- (10-110)-oriented K₁₂SiTe₃F₁₀ surface [No. 166]: DFT (r2SCAN) (remark: about 0.3 eV less on a face of like energy; the crystal distorts in a learned potential) semi-local DFT electron affinity (EA) 0.58 eV, semi-local DFT ionization potential (IP) 3.65 eV